| Crystal | System | Method | Remark | Core-level O 1s binding energy (from the vacuum level of the adsorbate-free surface, calibrated to one measured line) [eV] | Core-level O 1s binding-energy shift (relative to the substrate's own line) [eV] | Initial-state part of the O 1s shift (relative to the substrate's own line) [eV] | Final-state (screening) part of the O 1s shift (relative to the substrate's own line) [eV] |
|---|---|---|---|---|---|---|---|
| amorphous InGaZnO4 with 6.9 OH per nm² | surface O atom (bonded to Ga, and to Si of the adsorbate; 0.3 Å below the adsorbate-free surface's top heavy atom; one of 2 alike) beside the adsorbed product of the step O-H* + O-SiH3* → (O)2SiH2* + H2 (earlier: SiH3(NiPr2) binds at O-H and loses NiPr2 as HNiPr2), coverage 0.86 per nm² | r²SCAN ΔSCF on r²SCAN+rVV10 geometries | its lab check passed, but had no case like this; one small patch, and a learned potential made the glass; the surface is metastable, as it has a lower form; the product may have lower forms | 535.71 | 1.16 | 0.02 | 1.14 |